low-density non-crystalline InGaZnO$_4$ (mass density 4.75 g/cm³), In atom (neighbours O at 2.04, 2.11, 2.15, 2.20, 2.27 and 2.56 Å; nearest metal Ga at 2.98 Å; 4.57 Å from the defect) at an O vacancy (charge +1; the missing O was bonded to 3 In; nearest metals In at 2.0 Å, In at 2.2 Å, In at 2.3 Å, Ga at 3.3 Å and Ga at 3.7 Å) by LAK on r2SCAN geometries (remark: a learned potential made the glass; this form is never the stable one in HSE06) => s-projected atomic spin population (PAW sphere) 0.003 electrons, p-projected spin density integrated over the atomic PAW sphere 0.000 electrons, d-orbital spin population in the atom's PAW sphere 0.000 electrons